DFT results

TiNb2Mo (F-43m), (110) surface, 9.1 Å film by r2SCAN+rVV10 => work function 4.62 eV
Ti2Ta2NbRu5 (P4/mmm), (110) surface, 8.6 Å film by GGA-PBEsol => work function 4.66 eV
MnAlGe (Pnma), (100) surface, 12.4 Å film by GGA-PBEsol (remark: doubtful) => work function 4.40 eV
NbAu2(11-20) slab (P6/mmm), 11.6 Å thick film by rev-vdW-DF2 => work function 5.39 eV
SrLa2(10-11) slab (P-3m1), 12.4 Å thick film by HSE => work function 2.66 eV
Ta4W, (100)-oriented film, ~7 Å thick ({210} of the parent cubic lattice), outermost Ta replaced by Mo by WC => work function 4.18 eV
NbNiCuAl (F-43m), (110) surface, 6.3 Å film by MGGAC => work function 4.67 eV
nickel diselenide(110) slab (I4_1/amd), 9.7 Å thick film by SOGGA => work function 4.82 eV
Li3TbBi2(11-20) slab (P-3m1), 9.2 Å thick film by GGA-PBEsol => work function 3.84 eV
IrAu2Zn5 (I4/mmm), (100) surface, 4.0 Å film by LDA (remark: doubtful: the cells may differ in a second way, such as a distortion that only some of them made, so their differences needn't come from the stated change) => work function 4.12 eV
Ag2ZnF5(001) slab (Cmcm), 5.3 Å thick film by GGA-PBEsol => work function 6.53 eV
Ti2TaGe(110) slab (P4/mmm), 7.0 Å thick film by r2SCAN+SOC => work function 4.49 eV
ScTiNi2(110) slab (P4/mmm), 8.5 Å thick film by r²SCAN => work function 3.62 eV
Zr4CoPt(101) slab (P4/mcc), 6.2 Å thick film by HSE03 => work function 3.60 eV
Au3Ag7(001) slab (C2/m), 14.3 Å thick film by HSE12s => work function 4.31 eV
BaCaZn(100) slab (I4mm), 13.5 Å thick film by vdW-DF3-opt2 => work function 2.97 eV
SrMg2Y(110) slab (P4/mmm), 5.6 Å thick film by r2SCAN+SOC => work function 3.19 eV
TiCuB (Cmcm), (001) surface, 7.5 Å film by BLYP => work function 3.72 eV
MgScPt (P-62m), (10-10) surface, 6.1 Å film by GGA-PBEsol => work function 3.60 eV
La3ZnIn2(110) slab (P4/mmm), 10.6 Å thick film by HSE03+SOC => work function 2.98 eV
rock-salt ScSe (Fm-3m), (110) surface, 9.5 Å film by HSE => work function 3.03 eV
Rb4PtAs2(11-20) slab (R-3m), 8.7 Å thick film by r²SCAN => work function 2.28 eV
Y2IrNiAl(100) slab (Imm2), 8.3 Å thick film by GGA-PBEsol => work function 3.56 eV
CrMn2Si(110) slab (P4/mmm), 7.9 Å thick film by TASK (remark: doubtful) => work function 4.09 eV